{"formula": "Ni2Cu2N", "sg": "P4/mmm", "case": "+1.6% [110] uniaxial strain, lateral dimensions fixed", "xc": "GGA-PBEsol", "remark": "doubtful", "density of states within about 0.2 eV of the Fermi energy [states/eV per atom]": 0.676, "DOS spin polarization near EF [%]": -35.69}
{"formula": "Re3N", "sg": "P-6m2", "xc": "PBE+SOC", "density of states within about 0.2 eV of the Fermi energy [states/eV per atom]": 0.454, "⟨vF⟩ [10⁵ m/s]": 5.684}
{"formula": "Sn3Ge5", "sg": "Pm", "case": "-0.5% (001) biaxial strain", "xc": "GGA-PBEsol", "density of states within about 0.2 eV of the Fermi energy [states/eV per atom]": 0.119, "energy difference ΔE with respect to the unstrained lattice [meV per atom]": 0.573, "mean in-plane stress (negative in compression) [GPa]": -0.558}
{"formula": "Ga2AsSb", "sg": "R3m", "case": "+4.5% uniaxial strain along [0001], other dimensions held", "xc": "r²SCAN", "density of states within about 0.2 eV of the Fermi energy [states/eV per atom]": 0.021, "energy difference ΔE with respect to the unstrained lattice [meV per atom]": 19.83, "uniaxial stress σ (positive in tension) [GPa]": 5.205}
{"formula": "Hf2Mo2CN", "sg": "Cmmm", "case": "+2% (010) biaxial strain", "xc": "GGA-PBE", "density of states within about 0.2 eV of the Fermi energy [states/eV per atom]": 0.643}
{"formula": "ZrTi3Si3Ge", "sg": "Pm", "xc": "GGA-PBE", "density of states within about 0.2 eV of the Fermi energy [states/eV per atom]": 0.315}
{"formula": "MoAs", "sg": "I4_1md", "xc": "r2SCAN+rVV10", "density of states within about 0.2 eV of the Fermi energy [states/eV per atom]": 0.640, "⟨vF⟩ [10⁵ m/s]": 3.694}
{"formula": "Ti3WIrCu5", "sg": "Amm2", "case": "at a pressure of 2 GPa", "xc": "r2SCAN+rVV10", "density of states within about 0.2 eV of the Fermi energy [states/eV per atom]": 0.631}